## low-density SiO₂ glass, reaction Si-O + HCl → Si-Cl + H-O of one molecule with one Si-O bond, in the reactant complex for cleavage of one typical Si–O bond (length 1.63 Å, Si–O–Si angle 127°, Si center bound to 4 O, departing O to 2 Si)
r2SCAN+rVV10 results
remark: the glass is a bond-switching model
r(Si_attacked–O_leaving): 1.64 Å
distance between the attacked Si and the Cl of the molecule: 4.27 Å
distance between the attacking molecule's chlorine and the transferring hydrogen: 1.29 Å
separation between the departing oxygen and the hydrogen being transferred: 1.89 Å

## gas-phase dissociative electron attachment e⁻ + BMe2(dmae) → BMe(dmae)⁻ (rearranged) + CH3, dmae: 2-dimethylaminoethoxo
ωB97M-V//ωB97X-D3(BJ) results
remark: not checked against measurements
thermochemical threshold Eth(0 K): 4.36 eV

## BAs:Zn (F-43m, N_Zn = 5.7×10²⁰ cm⁻³, 1.56% of B sites), neutral dopants in a periodic supercell, undoped r2SCAN lattice parameters, without SOC
LAK on r2SCAN geometries results
remark: not checked against measurements
valence band edge shift due to doping (lowest split component): -0.564 eV
spectral weight of the lowest sublevel of the split valence band edge: 18 %
doping-induced shift of the second-lowest VBM-derived level: 0.191 eV
spectral weight in the next-to-lowest level arising from valence band edge splitting: 80 %

## ZrN in Fm-3m, Bi on N's site
RPBE on r2SCAN geometries results
remark: not checked against measurements
E_sol(Bi) vs. bulk Bi and N₂: 10.50 eV

## niobium atom replacing platinum in a free-standing 1T-PtS₂ monolayer
HSE06 hybrid DFT results
remark: a hybrid suits the metal reservoir poorly; not checked against measurements
formation energy when neutral (from bcc Nb and fcc Pt): -1.06 eV

## bare p(2x2) Ge(100) slab with buckled Ge–Ge dimers, band of the antisymmetric C-H stretch of CH3 bonded to N (the lower in wavenumber of 2 such; one mode per cell) at the reacting site after the step Hf(NEtMe)4 → Hf(NEtMe)3* + NEtMe*, 1.3 nm² surface cell
r2SCAN+rVV10 results
remark: the product may have lower forms
harmonic normal-mode frequency: 2982 cm-1
ν_anh (Morse estimate): 2850 cm-1
harmonic freq. (deuterated, H → D): 2210 cm-1

## β-trisilicon tetranitride, C atom occupying a Si lattice site paired with a Ge atom occupying a Si lattice site (C_Si–Ge_Si), charge +1, spin 1/2, about C1 symmetry, nucleus: Si with 4 N at 1.73 Å, 1.73 Å from the atom with the most spin
r2SCAN on HSE06 geometries results
net spin within the atom's Voronoi cell: 0.004 electrons

## HfZrO4 in Pc, Y on Zr's site next to a vacancy of O, an ordered alloy, in its lowest form at each charge
r2SCAN meta-GGA results
remark: not checked against measurements
relaxation volume in charge state 0: 3.7 Å³

## cubic BAs in F-43m, Zr migration by the interstitial mechanism, path: the lowest for long-range travel, charge 0
HSE06 hybrid DFT results
remark: not checked against measurements
migration energy ΔEm: 2.32 eV
ΔVm (> 0 if the migration barrier rises under compression): 8.4 Å³
minimum ∂Em/∂ε_biax over orientations, (001) plane, tensile strain positive: -181 meV/%
strain derivative of the migration barrier for biaxial strain in the (001) plane (tensile positive), maximum over orientations: -30 meV/%
smallest signed change in migration barrier per unit tensile strain over all orientations, uniaxial stress along [110]: -191 meV/%
largest (most positive) strain coefficient of the migration energy among orientations, under uniaxial tension along [110]: 13 meV/%

## monoclinic ZrO2 in P21/c, Ca on Zr's site next to Ti on Zr's site, charge -1, spin 1/2, about C1 symmetry
HSE06 hybrid DFT results
remark: this charge is never the stable one
total net spin on calcium atoms: 0.01 electrons
total net spin on oxygen atoms: 1.04 electrons
total net spin on titanium atoms: -0.02 electrons
total net spin on zirconium atoms: -0.03 electrons

## monoclinic gallium sesquioxide, Nb atom occupying a Ga lattice site (Nb_Ga), charge +1, spin 1/2, on the Ga site with 6 O at a mean 2.00 Å, about Cs symmetry, nucleus: Ga with 4 O at 1.82 to 1.90 Å, 3.38 Å from the atom with the most spin
PBEsol on HSE06 geometries results
⁶⁹Ga quadrupole coupling constant: 20.8 MHz
net spin within the atom's Voronoi cell: 0.002 electrons

## cubic gallium(III) antimonide, Al interstitial defect (Alᵢ), charge state +1
DFT (PBEsol) results
remark: from a small supercell, whose images affect the defect strongly; the host's gap nearly or wholly closes in this functional
harmonic aluminum–gallium stretch constant for the 4 closest gallium atoms: 2.2 eV/Å²
harmonic aluminum–antimony stretch constant for the 6 closest antimony atoms: 1.2 eV/Å²